According to LDA on r²SCAN+rVV10 geometries, an m-Hf0.5Zr0.5O2 (110) slab in vacuum (P21/c, 8 cation layers) (cations ordered in alternating Hf and Zr planes, 3 H2O per surface, in-plane cell area 38 Å²) (remark: not checked against measurements) has an energy relative to the bulk monoclinic (P21/c) phase and free H2O at 0 K of -192.6 meV per cation and an energy of the crystal that it was cut from relative to the bulk monoclinic (P21/c) phase of 0.3 meV per cation. At the one-shot HSE06 on r²SCAN+rVV10 orbitals and geometries level, a free-standing (010) film of 6 cation layers cut from monoclinic (P21/c) HfO2 (with 1 H2O taken up on each face per 26 Å² cell) (remark: not checked against measurements) shows an energy relative to the bulk monoclinic (P21/c) phase and free H2O at 0 K of 183.5 meV per cation.